Calculated properties

| crystal | theory | remark | result |
|---|---|---|---|
| single Pt atom on free-standing graphene with a six-atom vacancy (one ring removed) whose 6 edge atoms are substituted by O | r2SCAN+rVV10 | not checked against measurements | barrier to pass through the sheet from where it lands 2.04 eV |
| single zirconium adatom on suspended monolayer PtSe2 (1T polytype) without defects | RPBE on r2SCAN+rVV10 geometries | not checked against measurements; a trap on the path costs more to leave; this method shows no barrier at that structure | barrier to pass through the sheet from where it lands -0.01 eV |
| Ag adatom on a free-standing GaSe monolayer containing a single top-layer Se vacancy | RPBE on r2SCAN+rVV10 geometries | not checked against measurements; from below, a trap on the path costs more to leave | barrier to pass through the sheet from where it lands (from above) 1.63 eV; barrier to pass through the sheet from where it lands (from below) 0.80 eV |
| lone Ni adatom on a suspended h-BN sheet, one layer thick, with one SW defect | RPBE on r2SCAN+rVV10 geometries | not checked against measurements; the atom heals the defect | barrier to pass through the sheet from where it lands (from above) 1.07 eV; barrier to pass through the sheet from where it lands (from below) 1.54 eV |
| Au adatom on free-standing single-layer 1H-MoS2 under 2% biaxial tensile strain, with one S vacancy in the top face and one in the bottom face as close as possible | RPBE on r2SCAN+rVV10 geometries | not checked against measurements; the top is a crossing of two electronic states; leaving the opening costs more | barrier to pass through the sheet from where it lands 2.40 eV |
| one Ta atom on free-standing monolayer h-BN with a four-atom hole (one N and its three neighbours) whose 6 rim atoms are replaced by O | rev-vdW-DF2 on r2SCAN+rVV10 geometries | not checked against measurements | barrier to pass through the sheet from where it lands 0.53 eV; barrier to pass through the sheet from its deepest site 0.61 eV |
| single Fe adatom on a free-standing pristine hexagonal SiO2 bilayer | RPBE on r2SCAN+rVV10 geometries | not checked against measurements | barrier to pass through the sheet from where it lands 0.87 eV |
| single Mn atom on free-standing graphene with a double vacancy in its 555-777 reconstruction | rev-vdW-DF2 on r2SCAN+rVV10 geometries | not checked against measurements; a lower path may be missing; assumes that the spin changes freely | barrier to pass through the sheet from where it lands 2.38 eV |